Computed values

* amorphous HfO₂ surface with an OH density of 6.7 nm⁻², reaction O-H* + Hf(MeCp)2Me(OMe) → O-Hf(MeCp)2Me* + MeOH (Hf(MeCp)2Me(OMe) = methoxo(methyl)bis(methylcyclopentadienyl)hafnium) at a full inhibitor layer of acetylacetone (enol) (bound by Hacac + OH* → C5H7O2* + H2O; 3.3 per nm²), 1.19 nm² cell: r²SCAN+rVV10 (remark: a spectator ligand has slipped on or left its metal; a surface atom is drawn up, over an unknown barrier; an unconfirmed saddle; one patch of a glass that a learned potential made) Bader charge of the reacting H atom at the transition state 0.62 e, Bader charge of the reacting Hf atom at the transition state 2.33 e
* dicobalt hexacarbonyl tert-butylacetylene adsorbed on Si(100)-(2×1), with one H on each dimer atom, coverage 0.42 per nm², intact: r²SCAN+rVV10 (remark: not checked against measurements) Ead (negative values indicate attraction to the surface) -0.59 eV
* Si₂Cl₆ on AlN(0001) terminated by a 3:1 mix of NH₂ and NH₃ on the top Al atoms, coverage 1.00 per nm², intact: r²SCAN+rVV10 (remark: not checked against measurements; the slab has an unscreened polarization field; at best metastable, as a reacted form is lower in r2SCAN+rVV10) Ead (negative values indicate attraction to the surface) -0.53 eV
* fluorine–tellurium neutral-atom pair in isolation, lowest electronic state found, the interaction energy over the bare nuclei's repulsion: scalar-relativistic r²SCAN (remark: not checked against measurements) φ(r = 0.5 Å) 0.0686, φ(r = 0.6 Å) 0.0465, φ(r = 0.7 Å) 0.0326, φ(r = 0.8 Å) 0.0235, φ(r = 0.9 Å) 0.0166, φ(r = 1 Å) 0.0111
* decomposition of adsorbed CCCO to adsorbed C2 and adsorbed CO on the Ru(101̄5) surface: RPBE//rev-vdW-DF2 Ea from the adsorbed reactant 0.25 eV
* Mg-Zr co-doped wurtzite GaN with 12.5% Mg and 12.5% Zr on the cation sites, stress-free, one quasi-random Ga36Mg6Zr6N48 cell, single domain: r²SCAN+rVV10 (remark: not checked against measurements) piezoelectric constant e33 1.71 C/m², piezoelectric constant e31 -0.57 C/m², piezoelectric constant e15 -0.28 C/m², e31,f -1.28 C/m²
* intermediate (IM) on the aqueous-phase pathway for Ge–Si bond breaking by HF in the GeF₃-SiH₃ cluster model of SiGe, 3 further explicit waters, etchant at 1 mol/L, associative path; at this point: adduct: ωB97M-V/SMD//B3LYP-D4 Wiberg bond order (WBO) of the germanium–silicon bond to the leaving group 0.91, IAO atomic charge at the Ge centre 1.47 e, charge of the departing Si atom in the intrinsic atomic orbital basis 0.45 e
* the gas-phase reaction RuCpEt(CO)2 → RuEt(CO)2 + Cp: ωB97M-V//PBE0-D3(BJ) (remark: not checked against measurements; unsure, as CCSD(T) disagrees) bond dissociation enthalpy at 298 K 369.5 kJ mol⁻¹, reaction free energy at 298 K and 1 bar 307 kJ mol⁻¹, reaction free energy at 500 K and 1 bar 264 kJ mol⁻¹, reaction free energy at 700 K and 1 bar 222 kJ mol⁻¹
* a-Al₂O₃ with 7.2 F/nm², ligand transfer F* + AlH(CH3)2 → H* + AlF(CH3)2, which hands H to a top Al atom (originally bonded to 2 O and 2 F), 1.11 nm² cell: HSE06-D3(BJ)//r²SCAN+rVV10 (remark: r2SCAN+rVV10 missed its lab check on barriers; no saddle was found; one patch of a glass that a learned potential made; the barrier may be largely the molecule's release from another site; the surface is metastable, as it has a lower form) activation energy from the adsorbed state 1.76 eV
* otherwise clean Si(001)-2×1 in which one P atom sits in the nearest like top site that has no bond to the site, reaction H* + H* → H2(g) (recombinative desorption) at neighbouring atoms of two dimers in one row (Si-H and Si-H), 2.36 nm² cell: RPBE//r²SCAN+rVV10 (remark: r2SCAN+rVV10 missed its lab check on barriers; a bare dimer is flat rather than buckled in some state) barrier height 2.09 eV, energy barrier of the reverse surface reaction, from adsorbed products 0.17 eV
* amorphous Si₃N₄ with 4.3 NH₂ and 4.3 NH per 100 Å² of surface, reaction N-H* + Ru(EtCp)(NC4H4) → N-Ru(EtCp)* + pyrrole (Ru(EtCp)(NC4H4) = (ethylcyclopentadienyl)(pyrrolyl)ruthenium), 1.16 nm² cell: rev-vdW-DF2//r²SCAN+rVV10 (remark: r2SCAN+rVV10 missed its lab check on barriers; its edge-sharing tetrahedra may be unusually reactive; one patch of a glass that a learned potential made; the slab has a lower form) activation barrier from the adsorbed state 1.17 eV, transition-state energy relative to the separated reactants 0.31 eV
* InGaZnO₄ (P2/m, no. 10), nearest-neighbor F_O–Fᵢ pair, Ga and Zn ordered in rows, charge +1, spin 1/2, on the O site with 2 Ga and 2 Zn at a mean 1.99 Å, about C1 symmetry, nucleus: Ga with 5 O at 1.89 to 2.09 Å, 3.5 Å from the atom with the most spin: r²SCAN on HSE06 geometries (remark: the isotropic part lacks core polarization; in a test radical the isotropic part was over 25% off the all-electron value) ⁶⁹Ga isotropic hyperfine coupling -58.3 MHz, ⁶⁹Ga anisotropic hyperfine parameter b (A∥ = a + 2b) 1.58 MHz
* hydrogenated amorphous silicon, with 10% H (modelled as H12Si108), reaction Si-H + H2O → Si-OH + H2 of one molecule with one Si-H bond, at one 1.5 Å bond picked as typical, with the attacked Si bonded to 2 H and 2 Si, and the leaving H to 1 Si: r²SCAN+rVV10 (remark: this method missed its lab check on reaction energies; a learned potential made the glass; some cells of the glass have a lower form) ΔEr (free gas + empty glass → reacted glass + free gaseous byproduct, < 0 if favorable) -0.66 eV
* gaseous CuCl(CO), name: carbonylchlorocopper: binary-encounter-Bethe (BEB) theory on Hartree-Fock orbitals with an ωB97M-V threshold (remark: not checked against measurements; Hartree-Fock's electronic state may differ from DFT's) electron-impact ionization rate constant (Maxwellian EEDF, Te = 2 eV) 2.4e-16 m³/s, electron-impact ionization rate constant (Maxwellian EEDF, Te = 3 eV) 1.9e-15 m³/s, electron-impact ionization rate constant (Maxwellian EEDF, Te = 5 eV) 1.1e-14 m³/s, electron-impact ionization rate constant (Maxwellian EEDF, Te = 10 eV) 5.7e-14 m³/s
* gaseous LaCl2(SH), name: dichloro(sulfanyl)lanthanum: binary-encounter-Bethe (BEB) theory on Hartree-Fock orbitals with an ωB97M-V threshold (remark: not checked against measurements; Hartree-Fock's electronic state may differ from DFT's) total electron impact ionisation cross-section at 10 eV 0.0363 Å², total electron impact ionisation cross-section at 12 eV 0.624 Å², total electron impact ionisation cross-section at 15 eV 3.02 Å², total electron impact ionisation cross-section at 20 eV 6.92 Å², total electron impact ionisation cross-section at 30 eV 11.4 Å², total electron impact ionisation cross-section at 50 eV 14.8 Å²
* initially bare InP(110), after adsorbing 6.1 HCl per nm², 1.47 nm² cell: r²SCAN+rVV10 (remark: a rebuilt layer, which a real surface needn't reach) number of back bonds broken in the simulation cell 4
* a-Ga-Zn-O (cation ratio Ga:Zn = 5:1), O atom (bonded to 3 Ga; 2.86 Å from the defect) (the lower in shift of 2 such) at interstitial H (charge +1; as a hydroxyl; nearest metals Ga at 2.4 Å, Ga at 2.6 Å, Ga at 2.6 Å, Ga at 2.8 Å and Ga at 3.4 Å): r2SCAN (remark: not checked against measurements; a learned potential made the glass; includes a lasting rearrangement of the glass; without the cell's charged background, about 0.2 eV higher per unit of positive charge; with the core hole its sign may differ) initial-state contribution to the O 1s binding energy shift from the average over O atoms in the defect-free film -0.36 eV, O 1s binding energy shift without final-state effects, relative to the same atom in the absence of the defect -0.16 eV
* dissociative attachment process e + C₂F₃ → F⁻ + CF₂C in the gas phase, parent molecule: trifluorovinyl radical: CCSD(T)//ωB97X-D3(BJ) (remark: not checked against measurements) thermochemical threshold at 0 K 1.03 eV
* gaseous HfCp2Cl2, name: dichlorobis(cyclopentadienyl)hafnium: binary-encounter-Bethe (BEB) theory on Hartree-Fock orbitals with an ωB97M-V threshold (remark: not checked against measurements; Hartree-Fock's electronic state may differ from DFT's) total electron impact ionisation cross-section at 10 eV 0.370 Å², total electron impact ionisation cross-section at 12 eV 1.63 Å², total electron impact ionisation cross-section at 15 eV 4.95 Å², total electron impact ionisation cross-section at 20 eV 11.5 Å², total electron impact ionisation cross-section at 30 eV 21.1 Å², total electron impact ionisation cross-section at 50 eV 29.0 Å²
* amorphous In-Ga-Zn-O (In:Ga:Zn = 2:1:2), random atom, defect-free: HSE06 ΔSCF on r²SCAN geometries (remark: not checked against measurements; a learned potential made the glass) mean core-level binding-energy shift ΔEB of O 1s (4 sites bonded to 2 Ga and 1 Zn, zero at the O average of the defect-free film) 0.18 eV, mean core-level binding-energy shift ΔEB of O 1s (3 sites bonded to 1 Ga and 3 Zn, zero at the O average of the defect-free film) 0.19 eV, mean core-level binding-energy shift ΔEB of O 1s (5 sites bonded to 2 In and 2 Zn, zero at the O average of the defect-free film) 0.00 eV, mean core-level binding-energy shift ΔEB of O 1s (4 sites bonded to 3 In and 1 Zn, zero at the O average of the defect-free film) -0.12 eV, mean O 1s core-level binding-energy shift over the 4 sites bonded to 1 In, 1 Ga and 1 Zn (relative to the O mean in the defect-free film) -0.14 eV, Zn 2p BE shift vs. the defect-free film's Zn mean (average of 8 sites) 0.02 eV
* CH₃CH₂CH₃* → CH₃CH₂CH₂* + H* on Si-terminated TiSi(210) (b < c < a): rev-vdW-DF2 (remark: not checked against measurements) reaction energy with each species adsorbed separately 0.41 eV
* tetragonal (P42/nmc) ZrO2 with La on 6.25% of the cation sites and compensating vacancies on 1.56% of the O sites, with the dopants filling adjacent cation planes in turn, normal to the polar phase's b axis, stress-free, Zr30La2O63 cell: HSE06 (remark: not checked against measurements; the tetragonal cell is distorted, and is tetragonal only on average) pseudocubic short-axis length 5.119 angstrom, intermediate pseudocubic lattice parameter 5.126 angstrom, largest of the three pseudocubic cell lengths 5.207 angstrom
* gas-phase reaction MoCl5 + Si(CH3)(OSiH3)3 → Mo(CH3)Cl4 + SiCl(OSiH3)3, second reactant: a molecular model of a methyl; surface modeled: a low-k organosilicate: transition-state theory with Eckart tunneling on ωB97M-V//ωB97X-D3(BJ) (remark: not checked against measurements) log₁₀ of the rate coefficient in cm³ molecule⁻¹ s⁻¹ at 100 °C in the high-pressure limit -36.6, log₁₀ of the rate coefficient in cm³ molecule⁻¹ s⁻¹ at 200 °C in the high-pressure limit -32.5, log₁₀ of the rate coefficient in cm³ molecule⁻¹ s⁻¹ at 300 °C in the high-pressure limit -29.7, log₁₀ of the rate coefficient in cm³ molecule⁻¹ s⁻¹ at 400 °C in the high-pressure limit -27.8
* yttrium–thallium neutral-atom pair in isolation, lowest electronic state found, classical scattering by the repulsive part of the potential, by centre-of-mass energy: scalar-relativistic PBE0 (remark: not checked against measurements) MTCS at 100 eV 5.64 Å², MTCS at 300 eV 3.56 Å², MTCS at 1000 eV 2.03 Å², MTCS at 3000 eV 1.12 Å²
* amorphous In-Ga-Zn-O (In:Ga:Zn = 1:1:4), Zn atom (bonded to 4 O at 1.91 to 2.00 Å), defect-free, quenched sample 2: HSE06 on r²SCAN geometries (remark: such values missed their lab check; a learned potential made the glass) zinc-67 quadrupolar coupling C_Q -20.5 MHz
* clean tungsten (110) surface, (tert-butylimido)tris(dimethylamido)tantalum adsorbed on a full inhibitor layer of (dimethylamino)trimethylsilane (bound by SiMe3(NMe2) → SiC5H14N* + ½ H2; 2.0 per nm²), less one molecule per cell,, 1.48 nm² cell: rev-vdW-DF2//r²SCAN+rVV10 (remark: not checked against measurements) non-dissociative adsorption energy (negative if bound) -1.62 eV
* gas-phase dissociative electron attachment e⁻ + InMe2(vinyl) → InMe2⁻ + C2H3: r²SCAN-D4//ωB97X-D3(BJ) (remark: not checked against measurements) thermochemical threshold at 0 K 1.60 eV
* diffusion of the interstitial H in bulk rock-salt TiN: PBEsol (remark: not checked against measurements) diffusion barrier 0.29 eV
* polar orthorhombic Hf₀.₅Zr₀.₅O₂ (space group 29) with cation-site Ba at 6.25% and compensating O vacancies on 3.12% of the O sublattice, (111) film at -2% biaxial strain, one quasi-random Hf15Zr15Ba2O62 cell, single domain, axis 1 the long one and 3 along the polarization as counted from fluorite: r2SCAN (remark: not checked against measurements) C11 370 GPa, C22 329 GPa, C33 338 GPa, C23 104 GPa, C13 114 GPa, C12 140 GPa
* amorphous Ga2O3, Ga atom (neighbours O at 1.86, 1.86, 1.88 and 1.92 Å; nearest metal Ga at 2.81 Å; 2.28 Å from the defect) at an O vacancy (charge +1; the missing O was bonded to 3 Ga; nearest metals Ga at 1.9 Å, Ga at 2.3 Å, Ga at 2.9 Å, Ga at 3.2 Å and Ga at 3.5 Å): LAK on r²SCAN geometries (remark: not checked against measurements; a learned potential made the glass; the isotropic part lacks core polarization; this form is never the stable one in HSE06) Fermi contact term of the ⁶⁹Ga nucleus 11.1 MHz, smallest-magnitude ⁶⁹Ga A-tensor principal value 7.3 MHz, ⁶⁹Ga hyperfine principal value (intermediate in magnitude) 9.0 MHz, largest-magnitude principal component of the gallium-69 hyperfine interaction 16.9 MHz
* adsorbate-free Mo(110), surface Mo atom (bonded to H and 10 Mo; level with the adsorbate-free surface's top heavy atom; one of 6 alike) beside the adsorbed product of the step SiH2* → SiH* + H* (earlier: SiH4 dissociates at its bond to H, then the fragment gives H to the face), coverage 0.89 per nm²: r²SCAN on r²SCAN+rVV10 geometries (remark: the product may have lower forms) Mo Bader charge (ground state) 0.08 e, Q_Bader of Mo (final state, incl. core-hole charge) -0.36 e, highest minus lowest initial-state Mo 3d5/2 core-level shift (CLS) among like atoms 0.06 eV
* dissociation of adsorbed cyclo[C(CHCH₃)CHCHCHCH] into cyclo[C(CCH₃)CHCHCHCH]* and H* on Al/Ni-terminated NiAl(110): r²SCAN+rVV10//rev-vdW-DF2 (remark: not checked against measurements) reaction energy with each species adsorbed separately 0.45 eV